Computed values

formula  symmetry  theory  result
tetragonal Mg2Co  I4/mcm, tetragonal  r²SCAN  nearest neighbours (Co–Co) 2.48 Å; nearest neighbours (Mg–Co) 2.70 Å
Pr2Ni7  R-3m  r²SCAN  nearest neighbours (Ni–Ni) 2.43 Å; nearest neighbours (Pr–Ni) 2.87 Å
rhombohedral Cs8SI3Cl3  R-3m, rhombohedral  r2SCAN+rVV10  nearest neighbours (Cs–S) 3.32 Å; nearest neighbours (Cs–Cl) 3.50 Å; nearest neighbours (Cs–I) 3.82 Å
monoclinic La3Mg7Al4  C2/m, monoclinic  r²SCAN  nearest neighbours (Mg–Al) 2.80 Å; nearest neighbours (La–Mg) 3.33 Å; nearest neighbours (La–Al) 3.36 Å
monoclinic Cs2KUSe4  P2/m, monoclinic  r2SCAN+rVV10  nearest neighbours (U–Se) 2.67 Å; nearest neighbours (K–Se) 3.22 Å; nearest neighbours (Cs–Se) 3.48 Å
tetragonal Ti2CrNi9  P4/mmm, tetragonal  r²SCAN  nearest neighbours (Cr–Ni) 2.51 Å; nearest neighbours (Ni–Ni) 2.51 Å; nearest neighbours (Ti–Ni) 2.51 Å
Nb3NiC  Cmcm  r²SCAN  nearest neighbours (Nb–C) 2.18 Å; nearest neighbours (Nb–Ni) 2.54 Å
orthorhombic SrAg2F6  Cmcm, orthorhombic  r²SCAN  nearest neighbours (Ag–F) 2.06 Å; nearest neighbours (Sr–F) 2.44 Å
monoclinic Sc5In  Cm, monoclinic  r²SCAN  nearest neighbours (Sc–Sc) 3.12 Å; nearest neighbours (Sc–In) 3.13 Å
Ba3Yb2O5Cl2  I4/mmm  r²SCAN  nearest neighbours (Yb–O) 2.09 Å; nearest neighbours (Ba–O) 2.73 Å; nearest neighbours (Yb–Cl) 2.99 Å
triclinic C10H22Br2N4O2  P-1, triclinic  r2SCAN+rVV10  nearest neighbours (H–N) 1.02 Å; nearest neighbours (C–H) 1.09 Å; nearest neighbours (C–O) 1.24 Å; nearest neighbours (H–Br) 2.19 Å
NpAm2N4  Pbam  r²SCAN  nearest neighbours (Np–N) 2.04 Å; nearest neighbours (Am–N) 2.37 Å
cubic Np3P4  I-43d, cubic  r²SCAN  nearest neighbours (Np–P) 2.84 Å
monoclinic NdCo2B2  P21/c, monoclinic  r²SCAN  nearest neighbours (B–B) 1.79 Å; nearest neighbours (Co–B) 1.96 Å; nearest neighbours (Nd–Co) 2.81 Å
orthorhombic MgFeGe2  Cmcm, orthorhombic  r²SCAN  nearest neighbours (Fe–Ge) 2.45 Å; nearest neighbours (Mg–Fe) 2.66 Å
orthorhombic Sr2Cu3Si5  Ibam, orthorhombic  r²SCAN  nearest neighbours (Cu–Si) 2.43 Å; nearest neighbours (Sr–Si) 3.13 Å
Ta6AlGe  Pm-3  r²SCAN  nearest neighbours (Ta–Ta) 2.57 Å; nearest neighbours (Ta–Al) 2.88 Å; nearest neighbours (Ta–Ge) 2.89 Å
Li4(OH)3I  P21/m  r²SCAN  nearest neighbours (O–H) 0.96 Å; nearest neighbours (Li–O) 1.91 Å; nearest neighbours (Li–I) 2.81 Å
cubic Rb2CaZnF6  Fm-3m, cubic  r²SCAN  nearest neighbours (Zn–F) 2.04 Å; nearest neighbours (Ca–F) 2.23 Å; nearest neighbours (Rb–F) 3.02 Å
monoclinic Na2Sc2PaSe6  C2/m, monoclinic  r2SCAN+rVV10  nearest neighbours (Sc–Se) 2.73 Å; nearest neighbours (Pa–Se) 2.84 Å; nearest neighbours (Na–Se) 2.94 Å
YBiO2F2  P-4m2  r²SCAN  nearest neighbours (Y–F) 2.28 Å; nearest neighbours (Bi–O) 2.37 Å
monoclinic La3CuIn3  C2/m, monoclinic  r²SCAN  nearest neighbours (Cu–In) 2.73 Å; nearest neighbours (In–In) 2.92 Å; nearest neighbours (La–Cu) 3.30 Å; nearest neighbours (La–In) 3.30 Å
ScCrRh6  P4/mmm  r²SCAN  nearest neighbours (Rh–Rh) 2.62 Å; nearest neighbours (Cr–Rh) 2.67 Å; nearest neighbours (Sc–Rh) 2.72 Å
rhombohedral Pt3Zn4  R-3m, rhombohedral  r²SCAN  nearest neighbours (Pt–Zn) 2.52 Å
La2Ir4GaSi3  P-4m2  r²SCAN  nearest neighbours (Ir–Si) 2.43 Å; nearest neighbours (Ir–Ga) 2.50 Å; nearest neighbours (La–Ir) 3.18 Å
Rb2PuS3  C2/m  r2SCAN+rVV10  nearest neighbours (Pu–S) 2.72 Å; nearest neighbours (Rb–S) 3.14 Å
tetragonal Tm2Au2In  P4/mbm, tetragonal  r²SCAN  nearest neighbours (Au–Au) 2.87 Å; nearest neighbours (Tm–Au) 2.89 Å; nearest neighbours (Au–In) 3.08 Å
hexagonal Sc2Zn  P63/mmc, hexagonal  r²SCAN  nearest neighbours (Sc–Zn) 2.74 Å; nearest neighbours (Sc–Sc) 3.14 Å
monoclinic K5TlF6  C2/m, monoclinic  r²SCAN  nearest neighbours (K–F) 2.62 Å; nearest neighbours (Tl–F) 2.74 Å
rhombohedral CaLa2HfO6  R3, rhombohedral  r²SCAN  nearest neighbours (Hf–O) 2.06 Å; nearest neighbours (Ca–O) 2.28 Å; nearest neighbours (La–O) 2.35 Å
orthorhombic Ba4Cu3Zn  Pmm2, orthorhombic  r²SCAN  nearest neighbours (Cu–Cu) 2.47 Å; nearest neighbours (Cu–Zn) 2.51 Å; nearest neighbours (Ba–Cu) 3.24 Å; nearest neighbours (Ba–Zn) 3.38 Å
orthorhombic UCrB4  Pbam, orthorhombic  r²SCAN  nearest neighbours (B–B) 1.72 Å; nearest neighbours (Cr–B) 2.26 Å; nearest neighbours (U–B) 2.61 Å